Computed values

Q: What does DFT-r2SCAN give for GaIrBa2 (P-3m1)?
A: The energy of formation is -0.48 eV/atom.

Task: estimate the DFT-r2SCAN result for GaSr3N3 (P6_3/m).
Answer: energy of formation -0.81 eV/atom

Q: What does HSE06+D3 give for AlIn2AsSe3 (Cm)?
A: The energy of formation is -0.62 eV/atom.

Task: estimate the r2SCAN+rVV10 result for Na2Lu8Au9 (I4/mmm).
Answer: energy of formation -0.80 eV/atom

Task: estimate the r2SCAN+D4 result for Te4O9 (R-3).
Answer: energy of formation -1.08 eV/atom

Task: estimate the DFT-r2SCAN result for Bi2Pb5Tl2Te10 (R-3m).
Answer: energy of formation -0.37 eV/atom

Q: What does DFT-r2SCAN give for Hf2Pb2S (P-3m1)?
A: The energy of formation is -0.56 eV/atom.

Q: What does DFT-r2SCAN give for ErNi3Al9 (R32)?
A: The energy of formation is -0.56 eV/atom.

Task: estimate the DFT-r2SCAN result for AlZrPd2 (P6_3/mmc).
Answer: energy of formation -0.85 eV/atom

Task: estimate the DFT-r2SCAN result for MgAgAs-type PbAuY.
Answer: energy of formation -0.82 eV/atom

Q: What does r2SCAN+rVV10 give for AgYTe2 (Pnma)?
A: The energy of formation is -1.07 eV/atom.

Task: estimate the DFT-r2SCAN result for Li5O3H (P2_1).
Answer: energy of formation -1.83 eV/atom

Task: estimate the DFT-PBEsol result for PdLaGe (I4_1md).
Answer: energy of formation -0.95 eV/atom

Task: estimate the DFT-PBEsol result for PaGaTe (I4/mmm).
Answer: energy of formation -0.60 eV/atom

Q: What does DFT-r2SCAN give for AuPdCa2 (Fm-3m)?
A: The energy of formation is -0.75 eV/atom.

Task: estimate the DFT-PBE result for Hg7Tl2Te10 (P-4m2).
Answer: energy of formation -0.13 eV/atom

Q: What does DFT-r2SCAN give for Ca4SiN4 (P-43n) (spin-unpolarized)?
A: The energy of formation is -1.21 eV/atom.

Q: What does DFT-r2SCAN give for Ni5Sc3 (Cmmm)?
A: The energy of formation is -0.36 eV/atom.

Task: estimate the r2SCAN+rVV10 result for SrSi2O5 (Pmn21).
Answer: energy of formation -3.19 eV/atom

Q: What does r2SCAN+U give for Co2NaKO4 (I-4)?
A: The energy of formation is -1.39 eV/atom.

Task: estimate the DFT-r2SCAN result for YCaSi2 (Pmmn).
Answer: energy of formation -0.75 eV/atom

Task: estimate the r2SCAN+rVV10 result for Ga2I3 (P2_1/c).
Answer: energy of formation -0.44 eV/atom

Q: What does DFT-r2SCAN give for Al7Cu16Sm6 (Fm-3m)?
A: The energy of formation is -0.36 eV/atom.

Q: What does DFT-r2SCAN give for CaBe2Ge2-type Pt2BaAs2?
A: The energy of formation is -0.84 eV/atom.